compound & symmetry & functional & net magnetic moment [μB/atom] \\
\hline
ZnSm$_2$Si & P4/mmm & DFT-PBEsol & 2.9 \\